Calculated properties

Task: estimate the HSE06 hybrid DFT result for the (11-20) facet of CaMg2PBi (P3m1) (4.5 Å film).
Answer: VBM depth below vacuum 4.73 eV

Q: What does GGA-PBEsol give for the neutral selenium vacancy (next to 3 Al) in a sheet of InAlSe3 (45-atom cell) (remark: doubtful)?
A: The VBM depth below vacuum is 6.15 eV.

Task: estimate the HISS result for the (010) facet of AgCuGeSe3 (Cc) (18.1 Å film).
Answer: VBM depth below vacuum 5.84 eV

Task: estimate the SG4 result for a sheet of ZrGeSSe3 (Cmc21) (1 layer).
Answer: VBM depth below vacuum 5.01 eV

Task: estimate the HSE06 hybrid DFT result for the (001) surface of BaSiSe3 (C2/m) (5.3 Å film).
Answer: VBM depth below vacuum 5.82 eV

Task: estimate the WC result for the (11-20) facet of NaAg2TlSe2 (P-3m1) (4.5 Å film).
Answer: VBM depth below vacuum 4.31 eV

Q: What does HSE06 hybrid DFT give for the (100) facet of ordered In0.5Ga0.5N (Pmc21) (8.3 Å film)?
A: The VBM depth below vacuum is 5.92 eV.

Q: What does optB88-vdW give for the (010) surface of Ba2CaF6 (Immm) (11.9 Å film)?
A: The VBM depth below vacuum is 6.70 eV.

Q: What does GGA-PBEsol give for the (001) facet of inverse perovskite Ba3GeO (Pnma) (14.9 Å film)?
A: The VBM depth below vacuum is 1.76 eV.

Q: What does HSE06 hybrid DFT give for the (010) facet of AgZnGaSe3 (Cm) (8.0 Å film)?
A: The VBM depth below vacuum is 6.24 eV.

Task: estimate the HISS+SOC result for the (100) facet of Rb2NiSb2 (Cmcm) (7.3 Å film).
Answer: VBM depth below vacuum 3.14 eV

Q: What does GGA-PBEsol give for the (010) surface of Cd2P3I (C2/c) (4.6 Å film)?
A: The VBM depth below vacuum is 4.33 eV.